Computed values

With r2SCAN+rVV10, we obtain for the reaction Zr(acac)3* + F* + Hacac(g) → Zr(acac)4* + HF(g) at a top Zr atom (originally bonded to 6 F; already out on the surface, 6.4 Å from its lattice site) on fluorinated monoclinic ZrO2(-111), with 18.0 F per nm² (in a rebuilt form of the surface, 1.33 nm² cell) (remark: not checked against measurements; a state may be metastable; crowded by its periodic images; the surface has many rebuilt forms, and lower ones may exist; the surface is metastable, as it has a lower form) a reaction energy of the ligand's uptake of 0.65 eV.
With rev-vdW-DF2//r2SCAN+rVV10, we obtain for the reaction AlI2* + F* + HI(g) → AlI3* + HF(g) at a top Al atom (originally bonded to 5 F) on α-AlF3(11-20) (A = 1.39 nm² per surface cell) (remark: not checked against measurements; a state may be metastable) a reaction energy of the ligand's uptake of 1.25 eV.
With rev-vdW-DF2//r2SCAN+rVV10, we obtain for the reaction Zr(OCH3)3* + F* + Si(CH3)3(OCH3)(g) → Zr(OCH3)4* + SiF(CH3)3(g) at a top Zr atom (originally bonded to 6 F) on amorphous ZrF4 (1.39 nm² cell) (remark: not checked against measurements; a state may be metastable; one site of one small amorphous model) a reaction energy of the ligand's uptake of 0.19 eV.
Calculations on the reaction Sr(OCH3)* + F* + Si(CH3)3(OCH3)(g) → Sr(OCH3)2* + SiF(CH3)3(g) at a top Sr atom (originally bonded to 7 F) on SrF2(111) (A = 1.29 nm² per surface cell) with rev-vdW-DF2//r2SCAN+rVV10 (remark: not checked against measurements) yield a reaction energy of the ligand's uptake of 0.34 eV.
Calculations on the reaction Hf(NH2)* + Cl* + NH3(g) → Hf(NH2)2* + HCl(g) at a top Hf atom (originally bonded to 4 O and 3 Cl) on surface-chlorinated monoclinic HfO2(-111) (Cl coverage: 9.2 atoms/nm²) (A = 1.31 nm² per surface cell) with RPBE//r2SCAN+rVV10 (remark: not checked against measurements; a state may be metastable; includes the strain of a crowded layer; may include a rearrangement of the surface) yield a reaction energy of the ligand's uptake of 0.00 eV.
With HSE06-D3(BJ)//r2SCAN+rVV10, we obtain for the reaction Ti(OiPr)3* + iPrOH(g) → Ti(OiPr)4* + H* (on O) at a top Ti atom (originally bonded to 5 O) on bare rutile TiO2(110) (1.15 nm² cell) (remark: not checked against measurements; a state may be metastable; crowded by its periodic images; sensitive to the slab's thickness) a reaction energy of the ligand's uptake of -0.42 eV.
Calculations on the reaction La(C2H5)2* + Cl* + C2H6(g) → La(C2H5)3* + HCl(g) at a top La atom (originally bonded to 8 Cl) on LaCl3(10-10) (A = 1.96 nm² per surface cell) with rev-vdW-DF2//r2SCAN+rVV10 (remark: not checked against measurements) yield a reaction energy of the ligand's uptake of 3.22 eV.
With ωB97M-V//r2SCAN+rVV10, we obtain for the reaction Ga(OCH3)2* + F* + CH3OH(g) → Ga(OCH3)3* + HF(g) at a top Ga atom (originally bonded to 3 N and 3 F) on GaN(0001) with F:Ga(top) = 3:4 (A = 1.40 nm² per surface cell) (remark: not checked against measurements; a state may be metastable; the polar slab has an unscreened field) a reaction energy of the ligand's uptake of -0.03 eV.
Calculations on the reaction Pd(OH)* + Cl* + H2O(g) → Pd(OH)2* + HCl(g) at a top Pd atom (originally bonded to 4 Cl) on α-PdCl2(110) (1.55 nm² cell) with rev-vdW-DF2//r2SCAN+rVV10 (remark: not checked against measurements) yield a reaction energy of the ligand's uptake of 0.74 eV.
Calculations on the reaction Al(dmae)2* + F* + Hdmae(g) → Al(dmae)3* + HF(g) (dmae = 2-dimethylaminoethoxide) at a top Al atom (originally bonded to 3 F and 3 O) on α-Al2O3(0001) slab with a fluorinated surface holding 10.2 F per nm² (restructured surface, 1.37 nm² supercell) with ωB97M-V//r2SCAN+rVV10 (remark: not checked against measurements; the surface has many rebuilt forms, and lower ones may exist) yield a reaction energy of the ligand's uptake of -0.36 eV.
Calculations on the reaction PbBr* + F* + SiBr4(g) → PbBr2* + SiFBr3(g) at a top Pb atom (originally bonded to 7 F) on beta-PbF2 (111) (A = 1.35 nm² per surface cell) with HSE06-D3(BJ)//r2SCAN+rVV10 (remark: not checked against measurements; may include a rearrangement of the surface) yield a reaction energy of the ligand's uptake of -1.08 eV.
With RPBE//r2SCAN+rVV10, we obtain for the reaction Ga(C2H5)* + F* + Zn(C2H5)2(g) → Ga(C2H5)2* + ZnF(C2H5)(g) at a top Ga atom (originally bonded to 5 F) on glassy GaF3 (A = 1.39 nm² per surface cell) (remark: not checked against measurements; a state may be metastable; one site of one small amorphous model) a reaction energy of the ligand's uptake of 0.56 eV.
With RPBE//r2SCAN+rVV10, we obtain for the reaction HfI3* + F* + SiI4(g) → HfI4* + SiFI3(g) at the added Hf atom (originally bonded to 6 F) on (100) surface of HfF4 with one extra HfF4 unit (A = 1.52 nm² per surface cell) (remark: not checked against measurements) a reaction energy of the ligand's uptake of -0.17 eV.
With rev-vdW-DF2//r2SCAN+rVV10, we obtain for the reaction In* + F* + H2O(g) → In(OH)* + HF(g) at a top In atom (originally bonded to 3 O and 3 F) on fluorinated bixbyite In2O3(111) with 3.4 F/nm² (A = 1.78 nm² per surface cell) (remark: not checked against measurements) a reaction energy of the ligand's uptake of 0.10 eV.
With HSE06-D3(BJ)//r2SCAN+rVV10, we obtain for the reaction Sc(Me2amd)* + H(Me2amd)(g) → Sc(Me2amd)2* + H* (on O) (Me2amd = N,N'-dimethylacetamidinate) at a top Sc atom (originally bonded to 5 O) on bare bixbyite Sc2O3(111) (1.67 nm² cell) (remark: not checked against measurements; a state may be metastable) a reaction energy of the ligand's uptake of -0.51 eV.